Within r²SCAN, GaCsS2-mC16 is found to have an energy of formation of -1.3 eV per atom.
Within the Bethe-Salpeter equation (on r²SCAN's bands), monoclinic ThBr2Cl2 (space group #12) is found to have a total oscillator strength of the first bright exciton of 0.15 per nm³, a best-polarised oscillator strength of the first bright exciton of 0.5 per nm³, a binding energy of the lowest singlet exciton by the Bethe-Salpeter equation of 1.674 eV and a height of the first bright exciton above the lowest singlet of 92 meV.
Within r²SCAN, SrCu2Si (space group P63/mmc) is found to have a density of 5.16 g/cm³, a cohesive energy of 3.88 eV/atom and a states at Fermi level of 0.34 per eV per atom.
tetragonal Ta2Te (space group #129) was studied in r²SCAN+rVV10, where its calculated band gap equals 0.0 eV.
cubic hafnium monoxide (space group #221) was studied in r²SCAN, where its volume equals 14 Å³ per atom.
Within HSE, NaTlTe (space group P4/nmm) is found to have a calculated least direct gap of 1.76 eV.
K2PdH4 (space group I4/mmm) was studied in r²SCAN with spin-orbit coupling, where its spin splitting at the conduction edge in r2SCAN equals 0.000 meV, its spin splitting at the valence edge in r2SCAN equals 0.000 meV, its linear coefficient of the conduction edge's spin splitting in r2SCAN equals 0.00 eV Å, its linear coefficient of the valence edge's spin splitting in r2SCAN equals 0.00 eV Å and its valley splitting of the valence edge in r2SCAN equals 0.000 meV.
Within Boltzmann equation in PET-MAD (on a structure that the potential relaxed and DFT didn't), trigonal NiLi2F6 (space group #149) (temperature: 300) is found to have a mean lattice thermal conductivity at 300 K by the Boltzmann equation in a learned potential of 2.60 W/(m K), a lattice thermal conductivity in its best direction at 300 K by the Boltzmann equation in a learned potential of 2.90 W/(m K), a lattice thermal conductivity in its worst direction at 300 K by the Boltzmann equation in a learned potential of 1.90 W/(m K), a ratio of the best direction's lattice thermal conductivity to the worst's at 300 K by the Boltzmann equation in a learned potential of 1.48, a mean lattice thermal conductivity with one isotope of each element at 300 K by the Boltzmann equation in a learned potential of 2.60 W/(m K) and a mean width of the phonons, as a share of their frequency, at 300 K by the Boltzmann equation in a learned potential of 6.2 %.
Within r²SCAN, tetragonal Bi2NbO8As (space group #82) is found to have a calculated band gap of 3.6 eV.
Within r²SCAN, tetragonal CoThP (space group #109) is found to have a volume of 18 Å³ per atom.
Within r²SCAN+rVV10, trigonal LaBa2N2Cl (space group #164) is found to have a density of 5.58 g/cm³, an energy above competing phases of 33 meV/atom and a cohesive energy of 4.87 eV/atom.
orthorhombic stannous sulfate (space group #62) was studied in HSE, where its calculated least direct gap equals 5.42 eV.